First-principles data

r²SCAN gives Hf3Sc3Rh4In6 (Amm2, orthorhombic) (remark: doubtful) a Hf3Rh2In3–Sc3Rh2In3 mixing energy (P-62m endmembers as reference) of -2.305 meV atom⁻¹.